MnRu2As [Fm-3m], (110) surface, 4.2 Å film by DFT-LDA => work function 4.79 eV